With DFT (PBE), we obtain for Ba2F2IBr (space group No. 99) (superlattice with 1/1 periodicity) a mean electronic relative permittivity of 3.369, a long-wavelength refractive index (mean over directions) of 1.835 and a birefringence (extraordinary less ordinary index) of -0.047.